Formula; Theory; Remark; Result
crystalline HfMoN2 on amorphous ZrO2 with 4.5 O/nm² between them; DFT (r2SCAN); "a learned potential made the glass; this method failed its lab check"; gate electrode EWF 4.627 eV
crystalline Hf3ScN4 on amorphous Al2O3; DFT (r2SCAN); "a learned potential made the glass; this method failed its lab check"; gate electrode EWF 2.880 eV
Co3Pt/amorphous ZrO2 interface; DFT (r2SCAN); "a learned potential made the glass; this method failed a lab check: effective work function on HfO₂"; gate electrode EWF 4.525 eV
crystalline Mo3NbN4 on amorphous HfSiO4; DFT (r2SCAN); "a learned potential made the glass; this method failed its lab check"; gate electrode EWF 4.109 eV
largely disordered AlAu/amorphous ZrO2 interface, with 7 O/nm² at the interface; DFT (r2SCAN); "a learned potential made the glass; this method failed its lab check"; gate electrode EWF 3.828 eV
crystalline V3ZrN4 on amorphous Al2O3 with 2 O/nm² between them; DFT (r2SCAN); "a learned potential made the glass; this method failed its lab check"; gate electrode EWF 4.288 eV
crystalline TiC/amorphous Al2O3 interface, with 4.5 O/nm² at the interface; DFT (r2SCAN); "a learned potential made the glass; this method failed its lab check"; gate electrode EWF 3.480 eV
AuSn/amorphous Al2O3 interface; DFT (r2SCAN); "a learned potential made the glass; this method failed a lab check: effective work function on HfO₂"; gate electrode EWF 4.236 eV
Ir3Sr/amorphous ZrO2 interface; DFT (r2SCAN); "a learned potential made the glass; this method failed a lab check: effective work function on HfO₂"; gate electrode EWF 3.657 eV
crystalline Cr3Ni/amorphous ZrO2 interface, with 2 O/nm² at the interface; DFT (r2SCAN); "a learned potential made the glass; this method failed its lab check"; gate electrode EWF 4.034 eV
largely disordered ScV/amorphous HfO2 interface, with 2 O/nm² at the interface; DFT (r2SCAN); "a learned potential made the glass; this method failed its lab check"; gate electrode EWF 3.291 eV
crystalline ReW on amorphous Al2O3 with 4.5 O/nm² between them; DFT (r2SCAN); "a learned potential made the glass; this method failed its lab check"; gate electrode EWF 4.837 eV
largely disordered V3Lu/amorphous Al2O3 interface, with 7 O/nm² at the interface; DFT (r2SCAN); "a learned potential made the glass; this method failed its lab check"; gate electrode EWF 2.985 eV
Nb3Ti/amorphous HfO2 interface; DFT (r2SCAN); "a learned potential made the glass; this method failed a lab check: effective work function on HfO₂"; gate electrode EWF 3.767 eV
Fe3Ir/amorphous HfO2 interface; DFT (r2SCAN); "a learned potential made the glass; this method failed a lab check: effective work function on HfO₂"; gate electrode EWF 4.362 eV
Ta3Ca/amorphous SiO2 interface; DFT (r2SCAN); a learned potential made the glass; "gate electrode EWF 3.095 eV; metal work function after separation from the dielectric 2.646 eV; unrelaxed work of adhesion 2.181 J m-2"